DFT results

According to HSEsol, Al1 As1 Hg1 Se1 Te3 (P1, #1) (remark: doubtful) has a directionally averaged hole effective mass (harmonic mean) of 0.645 m0.
According to r2SCAN, Eu1 I1 O4 Y2 (P4/mmm, #123) (remark: doubtful) has a directionally averaged hole effective mass (harmonic mean) of 1.940 m0.
At the r2SCAN level, K2TiTeO6 (Fm-3m) (remark: doubtful) shows a directionally averaged hole effective mass (harmonic mean) of 1.287 m0.
At the PBEsol level, Al3 As3 B2 P2 (R3m, #160) shows a directionally averaged hole effective mass (harmonic mean) of 0.285 m0, a G_VRH of 52.90 GPa, a Young's modulus (Voigt–Reuss–Hill average) of 133.1 GPa, an elastic constant C11 of 159.3 GPa and an elastic constant C12 of 48.71 GPa.
At the PBEsol level, Cl1 Cs3 O4 Te1 (P4̄3m, #215) (remark: doubtful) shows a directionally averaged hole effective mass (harmonic mean) of 3.777 m0.
According to PBEsol, Br6 Ge1 Rb1 Sc1 (P312, #149) (remark: doubtful: two programs disagree under PBEsol) has a directionally averaged hole effective mass (harmonic mean) of 5.485 m0.
According to PBEsol+U, ordered Mg₀.₅Cd₀.₂₅Zn₀.₂₅Se (Pmm2, #25) (remark: doubtful) has a directionally averaged hole effective mass (harmonic mean) of 0.399 m0.
At the PBEsol level, Be5 Mg1 S4 Te2 (P3m1, #156) shows a directionally averaged hole effective mass (harmonic mean) of 0.354 m0.
According to LDA, ordered Na₀.₅K₀.₅Se₀.₅S₀.₅ (P3m1, #156) has a directionally averaged hole effective mass (harmonic mean) of 1.271 m0.
At the LMBJ level, Au2 Ca1 Se2 Sn1 Te2 (C2, #5) shows a directionally averaged hole effective mass (harmonic mean) of 0.849 m0.
At the r2SCAN level, Na5LiO6 (Cm) (remark: doubtful) shows a directionally averaged hole effective mass (harmonic mean) of 4.736 m0.
According to r2SCAN, Lu4Se3S3 (Pmc21) has a directionally averaged hole effective mass (harmonic mean) of 0.891 m0.
According to PBEsol, Ca3 N2 O1 Zn1 (P4/mmm, #123) has a directionally averaged hole effective mass (harmonic mean) of 0.649 m0, a G_VRH of 55.04 GPa, a Young's modulus (Voigt–Reuss–Hill average) of 138.3 GPa, an elastic constant C11 of 172.1 GPa and an elastic constant C12 of 41.44 GPa.
At the BEEF-vdW level, Bi2 K2 O2 S1 Se1 (P4mm, #99) shows a directionally averaged hole effective mass (harmonic mean) of 1.086 m0.
According to WC, aluminum vanadate (C2/m, #12) (remark: doubtful) has a directionally averaged hole effective mass (harmonic mean) of 3.256 m0.
According to SCAN+rVV10, As1 Bi1 La6 O12 (R3̄, #148) (remark: doubtful) has a directionally averaged hole effective mass (harmonic mean) of 4.795 m0.
According to LDA, CuAl2Se3Cl (Cm) (remark: doubtful) has a directionally averaged hole effective mass (harmonic mean) of 0.783 m0.
According to AM05, RbBaP (P63/mmc) has a directionally averaged hole effective mass (harmonic mean) of 0.209 m0.
At the LAK level, ordered AlAs₀.₂₅Sb₀.₇₅ (P3m1, #156) shows a directionally averaged hole effective mass (harmonic mean) of 0.260 m0.
According to r2SCAN+D3(BJ), Ba2 Cl1 O3 Sc1 (P4/nmm, #129) has a directionally averaged hole effective mass (harmonic mean) of 2.277 m0.
According to PBEsol, Sr2ZnO3 (Immm) (remark: doubtful) has a directionally averaged hole effective mass (harmonic mean) of 1.290 m0.
According to PBEsol, CsScTe2 (R-3m) has a directionally averaged hole effective mass (harmonic mean) of 0.273 m0, a G_VRH of 18.79 GPa, a Young's modulus (Voigt–Reuss–Hill average) of 47.19 GPa, an elastic constant C11 of 54.72 GPa and an elastic constant C12 of 16.20 GPa.
According to r2SCAN, Ge4 O9 Sn1 (C2, #5) (remark: doubtful) has a directionally averaged hole effective mass (harmonic mean) of 3.088 m0.
According to LMBJ, Be1 Cs1 P1 (P6₃/mmc, #194) has a directionally averaged hole effective mass (harmonic mean) of 0.505 m0.
According to r2SCAN, lithium aluminum disulfide (P4̄m2, #115) (remark: doubtful) has a directionally averaged hole effective mass (harmonic mean) of 1.228 m0.
According to r2SCAN, Pb2TiSe2S2 (Fmm2) has a directionally averaged hole effective mass (harmonic mean) of 0.538 m0.
According to PBEsol, Al1 B2 N2 P1 (I4̄m2, #119) has a directionally averaged hole effective mass (harmonic mean) of 0.369 m0, a G_VRH of 166.3 GPa, a Young's modulus (Voigt–Reuss–Hill average) of 397.5 GPa, an elastic constant C11 of 472.3 GPa and an elastic constant C12 of 33.67 GPa.
According to MS-B86bl, Ag2 Se3 Ti1 (Imm2, #44) (remark: doubtful) has a directionally averaged hole effective mass (harmonic mean) of 0.671 m0.
According to TM, I6 Lu1 Sb1 (C2, #5) has a directionally averaged hole effective mass (harmonic mean) of 1.016 m0.
At the MVS level, As1 In2 P1 Se8 (P1, #1) shows a directionally averaged hole effective mass (harmonic mean) of 0.658 m0.
According to PBEsol, Ca4 Pb1 Sn1 Te6 (C2/m, #12) has a directionally averaged hole effective mass (harmonic mean) of 0.195 m0, a G_VRH of 24.11 GPa, a Young's modulus (Voigt–Reuss–Hill average) of 60.74 GPa, a Γ-point frequency of the computational cell's topmost phonon branch of 191.9 cm⁻¹, a mixing energy relative to Ca₂SnTe₃ and Ca₂PbTe₃ in the Immm structure of 0.024 meV per atom and a ν_H of 0.260.
According to LDA, Na1 O4 Se1 (P1̄, #2) (remark: doubtful) has a directionally averaged hole effective mass (harmonic mean) of 6.736 m0.